First-principles data

Calculations on the (40-1) surface of monoclinic AlNbO4 (space group C2/m) with DFT-r2SCAN yield a surface energy σ of 0.9 J m-2.

With DFT-r2SCAN, we obtain for the (11-22) surface of Zr5Ir3 (space group P6122) a surface energy σ of 2.0 J m-2.

Calculations on a (112̄2)-oriented surface of anhydrous potassium alum (KAl(SO₄)₂) (space group P3̄m1) with DFT-r2SCAN (remark: perhaps lowered by a distortion) yield a surface energy σ of 0.4 J m-2.

With DFT-r2SCAN, we obtain for the (10-17) surface of Ti2Mo2C3 (space group R-3m) a surface energy σ of 1.8 J m-2.

Calculations on a (211)-oriented surface of Hf₂ZrGe₂ (space group P4/mbm) with DFT-r2SCAN yield a surface energy σ of 1.8 J m-2.

Calculations on a (100)-oriented surface of Mg₇Sc₁₆CrO₃₂ (space group P4̄3m) with DFT-r2SCAN (remark: may be polar) yield a surface energy σ of 1.6 J m-2.

With DFT-PBEsol, we obtain for a (111)-oriented surface of C54-titanium disilicide a surface energy σ of 1.9 J m-2.

Calculations on a (110)-oriented surface of Li₂Mn₂Si₂O₇ (space group Ama2) with r2SCAN+U yield a surface energy σ of 1.0 J m-2.